| Compound | Symmetry | Case | Method | Remark | Result |
|---|---|---|---|---|---|
| the gas-phase protolysis Ti(CH3)Cl3 + (CH3)2NNH2 → Ti(CH3N(CH3)NH)(CH3)Cl2 + HCl | - | - | r2SCAN-D4//ωB97X-D3(BJ) | the same calculation in ωB97M-V missed its lab check on activation energies; the saddle lies below the separated products | activation enthalpy at 298 K relative to the separated reactants on the singlet surface 11.3 kJ/mol |
| w-Zn$_{0.67}$Mg$_{0.33}$O with 2.08% Si and 2.08% compensating vacancies on the cation sublattice | - | stress-free, one quasi-random Zn30Mg16SiO48 cell | r2SCAN+rVV10 | this method missed its lab check | high-frequency dielectric constant perpendicular to the c axis 3.61; out-of-plane optical dielectric constant (parallel to c) 3.67 |
| GaN(10$\bar{1}$0) terminated by one OH per top Ga and one H per top N, loaded with 6.1 HCl/nm² | - | 0.99 nm² cell | rev-vdW-DF2//r2SCAN+rVV10 | a rebuilt layer, which a real surface needn't reach | vacuum level offset between the modified and unmodified surfaces (modified minus unmodified), referenced to the bulk-like region of the slab 1.10 eV |
| metal-insulator-metal stack (amorphous SiO$_{2}$, W(110) electrodes, O excess of 1.8 atoms/nm²) | - | Si atom (bonded to 3 O at 1.65 to 1.70 Å and 2 W at 2.61 to 3.08 Å; 1.1 Å from the defect's centre; 2.4 Å into the amorphous SiO2 from the electrode's outer plane) at an O vacancy (1.7 Å into the amorphous SiO2 from the electrode's outer plane) in a stack | PBEsol ΔSCF on r2SCAN geometries | atoms' shifts narrowly missed their lab check; one small model of the interface; the stack has a lower, rebuilt form; the oxide's binding energies are probably too high | Si 2p BE (vs. E$_{F}$, calibrated to one measured line) 101.80 eV |
| clean Si(001)-2×1 | - | gain peak (mostly the symmetric B-H stretch of BH2 bonded to Si) in the infrared difference spectrum (after less before, reacting groups only, field normal to the surface, 20 cm-1 line width) of the step BH3(g) → BH2* + H* (at the two atoms of one dimer (bare Si and bare Si)), 2.4 nm² cell | r2SCAN+rVV10 | not checked against measurements; the product may have lower forms | gain in integrated IR intensity per cell, taken as that of one line of matching height 25 km/mol |
| reaction of SnCl$_{2}$ with PH$_{3}$ to form Sn(PH$_{2}$)Cl and HCl in the gas phase | - | - | ωB97X-D3(BJ) | - | molar reaction entropy Δ$_{r}$S at T = 298 K and p = 1 bar 6.3 J/(mol K); ΔZPE_rxn -3.1 kJ/mol |
| ordered AlSb$_{0.125}$As$_{0.875}$ | F$\bar{4}$3m | F$_{\mathrm{As}}$, an ordered alloy, on the 24g site with 4 Al neighbours at a mean 2.47 Å | HSE06 | - | charge-state transition level (+2/0) referenced to the VBM 0.61 eV; charge-state transition level (+2/0) under the CBM 1.05 eV |
| reaction Al(hfac)I* → Al(hfac)* + I* on Al/Cu-terminated η2-CuAl(001) (axes b < c < a) | - | hfac: hexafluoroacetylacetonate | optB88-vdW//rev-vdW-DF2 | the same calculation in rev-vdW-DF2 missed its lab check | activation energy from the adsorbed reactant 0.44 eV |
| luzonite Ga$_{0.75}$Al$_{0.25}$As | - | Re$_{\mathrm{Ga}}$, an ordered alloy | r²SCAN | - | minimum Re–As interatomic distance in charge state +2 2.41 Å; displacement of Re from the lattice site in charge state +2 0.02 Å; minimum Re–As interatomic distance in charge state +1 2.42 Å; displacement of Re from the lattice site in charge state +1 0.01 Å; minimum Re–As interatomic distance in charge state 0 2.41 Å; displacement of Re from the lattice site in charge state 0 0.01 Å |
| Hf replacing Si near the interface of HfO$_{2}$ on Si(001) | - | 0.4 Å into the amorphous HfO2 from interface 2, the lower (001) face of Si against HfO2, at a site bonded to 2 O + 2 Si | r²SCAN | one site in one model; shallow levels aren't counted; includes a wider rearrangement of the stack | stable charge state q for E$_{F}$ = E$_{V}$ (Si) 1 e; thermodynamically stable charge state for E$_{F}$ at the Si CBM 0.00 e |
| amorphous Ga-Zn mixed oxide with a molar Ga-to-Zn ratio of 1:5 | - | O atom (bonded to 1 Ga and 2 Zn; 3.70 Å from the defect) at an O vacancy (charge 0; the missing O was bonded to 4 Zn; nearest metals Zn at 1.5 Å, Zn at 1.8 Å, Zn at 1.9 Å, Zn at 2.5 Å and Zn at 3.3 Å) | HSE06 on r2SCAN geometries | such values missed their lab check; a learned potential made the glass | oxygen-17 quadrupolar coupling C_Q 5.38 MHz |
| germanium (100)-(2×1) with a single chlorine on each dimer atom | - | etch step Br(g) → Br (on the site's own Ge), with none of the surface's bonds parted (the first reaction of Br• near the Ge-Ge dimer bond of (*Ge)2(*GeCl)GeCl), 1.28 nm² cell | HSE06-D3(BJ)//r2SCAN+rVV10 | this method missed its lab check on barriers; a barrierless path may exist; another bond may react more easily; its electronic state is in doubt; semilocal DFT tends to lower or remove radicals' barriers; the etchant has already bound at the start; the saddle may be that of another motion; without the halogen atom's spin-orbit coupling | relative energy of the transition state, with the separated reactants as zero -0.58 eV |
| Mo in place of one Ta atom 3.7 Å below the N-terminated ε-TaN(10-11) surface | - | - | r2SCAN+rVV10 on rescaled rev-vdW-DF2 geometries | the same calculation in rev-vdW-DF2 missed its lab check on pure metals | ΔE$_{sub}$ (Mo from Mo(s), Ta to Ta(s)) 2.14 eV |
| CaSi (calcium monosilicide) | Cmcm | random substitution of calcium by silicon, 6.2 per 100 lattice sites, or 12% of the Ca sites, atoms at rest, averaged over directions | LDA + Kubo-Greenwood on PBEsol geometries | the true value may be far higher, owing to localization; the host has few or slow carriers, so it may be off severalfold; many defects may have changed form on relaxing | electrical resistivity in the T → 0 limit 266 uOhm cm; specific residual resistivity of the defects ρ$_{0}$/c 43 μΩ cm per % of sites |
| the fourth intermediate in the aqueous cleavage of the Si-N bond of Si(NH2)F2-NHSiH3 (a cluster model of silicon nitride) by H2F3⁻ | - | 3 further explicit waters, etchant at 1 mol/L, associative path; at this point: adduct | B3LYP-D4/C-PCM | - | d(Si–N) for the bond to the leaving group 1.990 Å; length of the new Si-O bond 1.730 Å; angle between the newly bound group and the leaving group at the reaction center 90 deg |
| H transfer to the surface (SiH$_{2}$I$_{2}$* → SiHI$_{2}$* + H*) on the Si-terminated TaSi$_{2}$(10$\bar{1}$2) slab with a preadsorbed I layer of 6.5 atoms nm⁻² | - | 1.53 nm² cell | harmonic transition-state theory on rev-vdW-DF2 | this method missed its lab check on clean surfaces' barriers; the barrier may be far too high, as the path may not begin at the reactant's lowest pose; the surface itself rearranges; the search may have missed a lower arrangement of the layer; a lower path, on which other bonds change too, may exist; any barrier to entering the layer is left out | log10 of the unblocked reaction probability per gas-surface encounter at 300 °C (no blocking by the layer) -19.7 |